Simulation summary

## single In atom on unsupported 1H-phase MoSe₂ monolayer with a pore left by removing one Mo and its full shell of six Se, adatom binding site, substrate supercell of 74 atoms
r²SCAN+rVV10 results
highest occupied level relative to vacuum on the atom side: -5.42 eV
lowest unoccupied level relative to vacuum on the atom side: -5.15 eV

## Ru (space group P63/mmc), free-standing 1.07 nm thick (0001) film, 5 atomic layers, with 7.9 O atoms/nm² adsorbed in an ordered layer on the top face, 300 K, current along [1-100]
DFT (r2SCAN) results
remark: not checked against measurements
ballistic Landauer conductance per unit width at μ − E_F = -0.2 eV: 18.6 G₀/nm
ballistic Landauer conductance per unit width at μ − E_F = -0.1 eV: 18.3 G₀/nm
ballistic Landauer conductance per unit width at μ − E_F = +0.1 eV: 19.6 G₀/nm
ballistic Landauer conductance per unit width at μ − E_F = +0.2 eV: 20.3 G₀/nm

## model native oxide of Cu: Cu₂O(100), bridging OH coverage 5.6 per nm², reaction O-H* + MoO2Br2 → O-MoO2Br* + HBr, 1.43 nm² supercell
HSE06-D3(BJ)//r²SCAN+rVV10 results
remark: r2SCAN+rVV10 missed its lab check on barriers; the path was followed in a higher electronic state
energy of the transition state with respect to the separated reactants: -0.62 eV

## gaseous LaCl2⁺, singlet, cation of: lanthanum dichloride
ωB97X-D3(BJ) results
mode 1 harmonic frequency (3 modes sorted low to high): 81 cm⁻¹
mode 2 harmonic frequency (3 modes sorted low to high): 399 cm⁻¹
mode 3 harmonic frequency (3 modes sorted low to high): 400 cm⁻¹

## additional copper atom in the amorphous Sc₂O₃ matrix, q = 0, ensemble mean over amorphous models, lowest-energy site in each
DD-PBE0 on r²SCAN geometries results
remark: not checked against measurements; a learned potential made the glass; charge or spin leaves the guest in some cells
solution energy referenced to the isolated Cu atom: -0.59 eV

## polar o-ZrO₂ with 6.25% of the cations replaced by Ge, cell and ions relaxed to zero stress, single Zr₃₀Ge₂O₆₄ SQS cell
DFT (r2SCAN) results
remark: not checked against measurements
arithmetic mean of the Voigt and Reuss bulk moduli: 184 GPa
polycrystalline shear modulus in the Hill approximation: 87 GPa

## the second intermediate in the aqueous cleavage of the Si-N bond of Si(NHSiH3)(OH)2-NHSiH3 (a cluster model of silicon nitride) by OH⁻, 3 further explicit waters, etchant at 1 mol/L, associative path; at this point: adduct
B3LYP-D4/C-PCM results
interatomic distance r(Si-N) for the bond to the departing group: 2.190 Å

## 5-layer stack of BN in Ab Ca Ab Ca Ab stacking, site letters run upward through the stack, cations lowercase and anions uppercase
HSE06 on r²SCAN+rVV10 geometries results
remark: not checked against measurements
VBM relative to the vacuum level above (at 0.95 of the way from Γ to K): -6.550 eV
contribution of layer 1 from the bottom to the valence band maximum: 6 %
contribution of layer 2 from the bottom to the valence band maximum: 38 %
contribution of layer 3 from the bottom to the valence band maximum: 13 %
contribution of layer 4 from the bottom to the valence band maximum: 38 %
contribution of layer 5 from the bottom to the valence band maximum: 6 %

## SiOCH, modeled as methylated amorphous SiO₂ with 2.8 Si-CH₃ and 1.4 OH per nm², reaction O-H* + Hf(OiPr)4 → O-Hf(OiPr)3* + iPrOH (Hf(OiPr)4 = tetraisopropoxohafnium), 1.45 nm² supercell
rev-vdW-DF2//r²SCAN+rVV10 results
remark: not checked against measurements; one patch of a glass that a learned potential made; the slab may have a lower form
ΔE_rxn (separated reactants → adsorbed products): -1.56 eV
E(separated products) − E(separated reactants): -0.71 eV
byproduct desorption energy, E_des: 0.85 eV

## (100)-oriented MgO with a clean surface, reaction MgCl2(NH3)2* + 2 H* (on O) → Mg vacancy holding 2 H + MgCl2(NH3)2(g) at a top Mg atom (originally bonded to 5 O), 1.41 nm² surface cell
rev-vdW-DF2//r²SCAN+rVV10 results
remark: not checked against measurements; a state may be metastable
desorption energy of the volatile etch product: 2.09 eV

## SF₆ adsorbed on the bare (111) facet of Ir, adsorbed without dissociation, 0.98/nm²
r²SCAN+rVV10 results
remark: at best metastable, as a reacted form is lower in r2SCAN+rVV10
Bader net charge on the adsorbed molecule or its fragments: -0.05 e
work function change upon adsorption: -0.15 eV

## bare Cu(111), O atom (in C5CrO5; bonded to C; one of 5 alike) of reacted Cr(CO)6 (split into C5CrO5 (on Cu) and CO (on Cu)), coverage 1.14 per nm²
r²SCAN ΔSCF on r²SCAN+rVV10 geometries results
remark: not checked against measurements; other products may be lower
O 1s CLS vs. C-bonded O in gas-phase Cr(CO)₆ (WF of the adsorbate-free surface added): -2.87 eV
O 1s initial-state shift vs. C-bound O in Cr(CO)₆(g), adsorbate-free surface work function added: -0.38 eV
final-state relaxation contribution to the O 1s chemical shift from oxygen bonded to carbon in the free Cr(CO)₆ molecule, vacuum-referenced by adding the adsorbate-free surface's work function: -2.49 eV

## monoclinic HfO₂, iridium substitutional on hafnium (Ir_Hf)
DD-RSH-CAM results
remark: spin-orbit coupling matters here, and is left out; less sure for a partly filled d or f shell; the carriers may be the host's own; a charge may not be stable
transition level ε(2+/3+) measured from the VBM: 0.54 eV
transition level ε(2+/3+) measured down from the CBM: 6.25 eV

## N at the Σ3 (112)[1-10] symmetric tilt grain boundary in bcc W, one solute atom per 0.74 nm²
RPBE results
remark: only its sign in r2SCAN was checked against measurements
effect of solute on work of separation, per solute atom, Rice-Wang (positive = cohesion-enhancing, negative = embrittling), ground-state solute site on either fracture surface: -1.33 eV

## product complex for the gas-phase ligand-exchange reaction HfF₄ + SiH₂Cl₂ → HfClF₃ + SiH₂ClF, singlet state
PBE0-D3(BJ)//ωB97X-D3(BJ) results
remark: not checked against measurements
enthalpy at 298 K with respect to the infinitely separated reactants: -50.6 kJ mol⁻¹

## Mo₅Si₃ (space group I4/mcm), off-center N on the Si site, Si 4a site
r²SCAN + defect scattering theory results
remark: not checked against measurements; another form has nearly the same energy
Δρ_0,avg/c in the dilute limit: 38.5 μΩ cm per at.%
residual resistivity increase per at.% of defects along [100], dilute limit: 37.2 μΩ cm per at.%
out-of-plane (c-axis) residual resistivity per at.%, dilute limit: 41.0 μΩ cm per at.%